First-principles data

PBE predicts that AuCd (P-6m2) (remark: doubtful) has an average Fermi velocity of 11.75 10⁵ m/s.
LDA predicts that 1T-GeSe2 (using the SnSe2 cell parameters) has an average Fermi velocity of 3.199 10⁵ m/s.
PBEsol predicts that orthorhombic CoFeNiPt (Pmmm, no. 47) (uniaxial [010] strain of -2%) (remark: doubtful) has an average Fermi velocity of 3.388 10⁵ m/s.
PBE gives hexagonal HfN2Zr (P-6m2, no. 187) (uniaxial [0001] strain of +2.4%) (remark: doubtful) an average Fermi velocity of 5.520 10⁵ m/s.